Simulation summary

| crystal | space group | case | theory | remark | result |
|---|---|---|---|---|---|
| Ba2 Bi3 P1 Zn4 | C222 | +3% biaxial strain in the (001) plane | WC | doubtful | electronic density of states near the Fermi level (within about 0.2 eV) 0.265 states/eV per atom |
| As2 In5 P1 Sb2 | C2/m | +2.25% shear strain between [001] and [010] | HISS | - | electronic density of states near the Fermi level (within about 0.2 eV) 0.339 states/eV per atom; strain energy per atom 0.946 meV/atom; shear stress 0.567 GPa |
| As1 La1 Pd1 | I41md | - | HISS | - | electronic density of states near the Fermi level (within about 0.2 eV) 0.219 states/eV per atom |
| WHf2S5Te | P3m1 | - | rVV10 | - | electronic density of states near the Fermi level (within about 0.2 eV) 0.490 states/eV per atom; Voigt–Reuss–Hill shear modulus 18.28 GPa; VRH-averaged elastic modulus E 48.21 GPa; elastic constant C11 109.7 GPa; elastic constant C12 63.95 GPa; elastic constant C13 12.79 GPa |
| In2ZrTi | P4mm | - | DFT (PBEsol) | - | electronic density of states near the Fermi level (within about 0.2 eV) 0.854 states/eV per atom; average electron speed at the Fermi level 3.132 10⁵ m/s; polarization-averaged intraband plasma energy 3.997 eV; unscreened plasma energy in the basal plane 4.223 eV; intraband plasma energy for polarisation parallel to the c axis 3.501 eV; orientationally averaged ρλ figure of merit 13.05 10⁻¹⁶ Ω m² |
| Cu2 Ge4 Nb1 V1 | P4mm | - | OFR2 | - | electronic density of states near the Fermi level (within about 0.2 eV) 0.287 states/eV per atom |
| Al1 Co1 Si1 | P21/m | - | DFT (r2SCAN) | - | electronic density of states near the Fermi level (within about 0.2 eV) 0.450 states/eV per atom; polarization-averaged intraband plasma energy 4.308 eV; orientationally averaged ρλ figure of merit 12.60 10⁻¹⁶ Ω m² |
| Ag1 Mg1 O6 Se2 | C2/m | -1.2% uniaxial strain along [100] | optB86b-vdW | - | electronic density of states near the Fermi level (within about 0.2 eV) 0.255 states/eV per atom |